DFT results

gaseous AlHBr, name: bromohydridoaluminium / ωB97X-D3(BJ) / Hirshfeld charge on the Al atom 0.34 e / Hirshfeld charge on the H atom -0.14 e / Hirshfeld charge on the Br atom -0.20 e / Hirshfeld spin population on the Al atom 0.78 / Hirshfeld spin population on the H atom 0.12 / Hirshfeld spin population on the Br atom 0.10
gaseous AlH2(SiH3)⁺, doublet, cation of: dihydrido(silyl)aluminium / ωB97X-D3(BJ) / Hirshfeld charge on the Al atom 0.73 e / Hirshfeld charge on each lone H on the central Al -0.07 e / Hirshfeld charge on the silyl ligand 0.42 e / Hirshfeld spin population on the Al atom 0.30 / Hirshfeld spin population on each lone H on the central Al 0.05 / Hirshfeld spin population on the silyl ligand 0.60
gaseous AlCl2(NEtMe)⁻, doublet, anion of: dichloro(ethylmethylamido)aluminium / ωB97X-D3(BJ) / Hirshfeld charge on the Al atom 0.13 e / Hirshfeld charge on each Cl atom -0.36 e / Hirshfeld charge on the ethylmethylamido ligand -0.41 e / Hirshfeld spin population on the Al atom 0.74 / Hirshfeld spin population on each Cl atom 0.08 / Hirshfeld spin population on the ethylmethylamido ligand 0.10
gaseous AlF3(NCMe)⁺, doublet, cation of: (acetonitrile)trifluoroaluminium / ωB97X-D3(BJ) / Hirshfeld charge on the Al atom 0.81 e / least positive Hirshfeld charge on one F atom -0.26 e / most positive Hirshfeld charge on one F atom -0.02 e / Hirshfeld charge on the acetonitrile ligand 0.49 e / Hirshfeld spin population on the Al atom 0.00 / lowest Hirshfeld spin population on one F atom 0.00
gaseous AlCl3(CO)⁺, doublet, cation of: carbonyltrichloroaluminium / ωB97X-D3(BJ) / Hirshfeld charge on the Al atom 0.54 e / least positive Hirshfeld charge on one Cl atom -0.08 e / most positive Hirshfeld charge on one Cl atom 0.11 e / Hirshfeld charge on the carbonyl ligand 0.32 e / Hirshfeld spin population on the Al atom 0.01 / lowest Hirshfeld spin population on one Cl atom 0.00
gaseous AlBrI2⁻, doublet, anion of: bromodiiodoaluminium / ωB97X-D3(BJ) / Hirshfeld charge on the Al atom 0.04 e / Hirshfeld charge on the Br atom -0.35 e / Hirshfeld charge on each I atom -0.35 e / Hirshfeld spin population on the Al atom 0.68 / Hirshfeld spin population on the Br atom 0.09 / Hirshfeld spin population on each I atom 0.11
gaseous Al(C5Me5), name: (pentamethylcyclopentadienyl)aluminium / ωB97X-D3(BJ) / Hirshfeld charge on the Al atom 0.04 e / Hirshfeld charge on the pentamethylcyclopentadienyl ligand -0.04 e
gaseous AlMe2(OMe)⁻, doublet, anion of: methoxodimethylaluminium / ωB97X-D3(BJ) (remark: the ion is at best metastable) / Hirshfeld charge on the Al atom 0.11 e / Hirshfeld charge on each methyl ligand -0.34 e / Hirshfeld charge on the methoxo ligand -0.42 e / Hirshfeld spin population on the Al atom 0.75 / Hirshfeld spin population on each methyl ligand 0.09 / Hirshfeld spin population on the methoxo ligand 0.07
gaseous AlMe2(OSiH3), name: dimethyl(siloxo)aluminium / ωB97X-D3(BJ) / Hirshfeld charge on the Al atom 0.65 e / Hirshfeld charge on each methyl ligand -0.17 e / Hirshfeld charge on the siloxo ligand -0.31 e
gaseous AlBr3(CO)⁻, doublet, anion of: tribromo(carbonyl)aluminium / ωB97X-D3(BJ) / Hirshfeld charge on the Al atom 0.30 e / least positive Hirshfeld charge on one Br atom -0.32 e / most positive Hirshfeld charge on one Br atom -0.30 e / Hirshfeld charge on the carbonyl ligand -0.37 e / Hirshfeld spin population on the Al atom 0.14 / lowest Hirshfeld spin population on one Br atom 0.01
gaseous AlCl(NEtMe)⁺, singlet, rearranged, cation of: chloro(ethylmethylamido)aluminium / ωB97X-D3(BJ) / Hirshfeld charge on the Al atom 0.76 e / Hirshfeld charge on the Cl atom -0.06 e
gaseous Al(SiH3)Cl2⁺, doublet, cation of: dichloro(silyl)aluminium / ωB97X-D3(BJ) / Hirshfeld charge on the Al atom 0.65 e / Hirshfeld charge on the silyl ligand 0.44 e / Hirshfeld charge on each Cl atom -0.05 e / Hirshfeld spin population on the Al atom 0.27 / Hirshfeld spin population on the silyl ligand 0.56 / Hirshfeld spin population on each Cl atom 0.09
gaseous AlH2(NEtMe2)⁺, singlet, cation of: (ethyldimethylamine)dihydridoaluminium / ωB97X-D3(BJ) / Hirshfeld charge on the Al atom 0.58 e / Hirshfeld charge on each lone H on the central Al -0.12 e / Hirshfeld charge on the ethyldimethylamine ligand 0.67 e
gaseous AlCpH, name: (cyclopentadienyl)hydridoaluminium / ωB97X-D3(BJ) / Hirshfeld charge on the Al atom 0.27 e / Hirshfeld charge on the cyclopentadienyl ligand -0.11 e / Hirshfeld charge on the lone H on the central Al -0.16 e / Hirshfeld spin population on the Al atom 0.67 / Hirshfeld spin population on the cyclopentadienyl ligand 0.17 / Hirshfeld spin population on the lone H on the central Al 0.16
gaseous AlMe2(OiPr)⁺, doublet, cation of: isopropoxodimethylaluminium (DMAI) / ωB97X-D3(BJ) / Hirshfeld charge on the Al atom 0.76 e / least positive Hirshfeld charge on one methyl ligand 0.03 e / most positive Hirshfeld charge on one methyl ligand 0.28 e / Hirshfeld charge on the isopropoxo ligand -0.07 e / Hirshfeld spin population on the Al atom 0.10 / lowest Hirshfeld spin population on one methyl ligand 0.15
gaseous AlCl2(SH)⁻, doublet, anion of: dichloro(sulfanyl)aluminium / ωB97X-D3(BJ) / Hirshfeld charge on the Al atom 0.07 e / Hirshfeld charge on each Cl atom -0.37 e / Hirshfeld charge on the sulfanyl ligand -0.34 e / Hirshfeld spin population on the Al atom 0.74 / Hirshfeld spin population on each Cl atom 0.08 / Hirshfeld spin population on the sulfanyl ligand 0.11